Simulation summary

DFT (r2SCAN) predicts that orthorhombic Hf12Mg3YC4N12 (Fmm2) has a density of 11.05 g/cm³, an energy above competing phases of 36 meV/atom, a cohesive energy of 7.06 eV/atom and a states at Fermi level of 0.15 per eV per atom.
rev-vdW-DF2 predicts that orthorhombic CuTa4Te4 (copper tantalum telluride) (Pbam) has a density of 9.34 g/cm³, an energy above competing phases of 55 meV/atom and a states at Fermi level of 0.96 per eV per atom.
DFT (r2SCAN) gives rhombohedral Be2PH (R-3m) a net magnetic moment of 0.0 μB/atom.
hybrid DFT (HSE06) gives trigonal Si11As4 (P-3m1) a calculated least direct gap of 1.70 eV.
DFT (r2SCAN) predicts that cubic K3CuO (potassium copper oxide) (Pm-3m) has a shear modulus of 12 GPa and a Young's modulus of 30 GPa.
DFT (r2SCAN) gives the (01-15) surface of Na4Cl (R-3m) a work function of 2.6 eV.
DFT (r2SCAN) predicts that the tetragonal Li-La-Mg compound LiLaMg2(101) surface (P42/mmc) has a surface energy of 0.9 J/m2.
DFT (r2SCAN) predicts that orthorhombic YBeVO4 (yttrium beryllium vanadium oxide) (Pnma) has a formation energy of -3.2 eV/atom.
DFT (PBEsol) gives tetragonal Nb-Tc-In compound Nb3Tc4In2 (I4/mmm) a formation energy of -0.1 eV/atom.
DFT (r2SCAN) gives rhombohedral BeSi2C2 (R3m) a formation energy of 0.1 eV/atom.
DFT (PBEsol) predicts that rhombohedral Hf2TiSnB4 (hafnium titanium tin boride) (R-3m) has a bulk modulus of 190 GPa.
DFT (r2SCAN) gives orthorhombic ordered SnTe0.5S0.5 (Pmn21) a calculated least direct gap of 1.11 eV.